DFT results

According to HSE06, AlNaP₂S₆ [Fdd2, orthorhombic] has a calculated band gap of 3.71 eV. According to LDA, Ag₂BaGe₂ [I4/mmm, tetragonal] has a calculated band gap of 0.00 eV.